Computed values

| Formula | System | Method | Remark | Intrinsic-atomic-orbital (IAO) charge of Ga (ground state) [e] |
|---|---|---|---|---|
| amorphous SiO$_{2}$ film on amorphous InGaZnO$_{4}$ | Ga atom (bonded to 4 O at 1.80 to 1.88 Å; bonded to the added O; 2.9 Å into the amorphous InGaZnO4 from the interface) at interstitial O (charge 0; 1.7 Å into the amorphous InGaZnO4 from the interface) in a stack | HSE06 hybrid DFT | one small model of the interface | 1.06 |